Calculated properties

tetragonal Ir4CoY2Si3 [P-4m2] by r2SCAN => Vzz at the Y nucleus 2.77 ×10²¹ V/m², Y quadrupolar asymmetry parameter ηQ 0.37, Vzz at the Co nucleus -2.71 ×10²¹ V/m², Co quadrupolar asymmetry parameter ηQ 0.00, size of the Co NMR quadrupolar coupling CQ 27.5 MHz, position of the highest-frequency peak in the cobalt NQR spectrum 5.90 MHz
vacancy-ordered double perovskite rubidium hexaiodopalladate(IV) by r²SCAN+rVV10 => Vzz at the Rb nucleus 0.00 ×10²¹ V/m², Vzz at the Pd nucleus 0.00 ×10²¹ V/m², Vzz at the I nucleus 76.9 ×10²¹ V/m², I quadrupolar asymmetry parameter ηQ 0.00, size of the I NMR quadrupolar coupling CQ 1279 MHz, position of the highest-frequency peak in the iodine NQR spectrum 384 MHz